| formula | space group | case | method | solution energy of Mg [eV] | Mg solution enthalpy at saturation [eV] | change in supercell volume due to one Mg atom [Å3] |
|---|---|---|---|---|---|---|
| Ti2HfN4 | Cmcm, No. 63 | Mg in dilute solid solution | DFT-r2SCAN | 0.18 | 2.53 | 2.5 |